Computed values

Ag at the (20-21)[1-210] symmetric tilt grain boundary in hcp Ru, substituting for Ru 2.4 Å from the boundary plane, one solute atom per 0.72 nm² by r²SCAN (remark: this method missed its lab check) => solute segregation energy, referenced to a substitutional site in bulk Ru (negative values favour segregation) -0.19 eV